formula & space group & system & method & remark & result \\
\hline
tetragonal LiCoF$_{4}$ & I4$_{1}$md, tetragonal & element: Co & r2SCAN+U+V & - & mean Hubbard parameter U from r2SCAN linear-response calculations 4.58 eV; average intersite interaction V with the ligands from r2SCAN linear-response theory 0.85 eV \\
orthorhombic Zn$_{2}$CoSe$_{3}$·8H$_{2}$O & Pmn2$_{1}$, orthorhombic & - & r2SCAN+rVV10 & the magnetic order is undecided & largest local moment 2.36 μB; volume magnetization μ$_{0M}$ 0.00 T; energy advantage of parallel spin alignment over the best alternative arrangement -80 meV per magnetic atom \\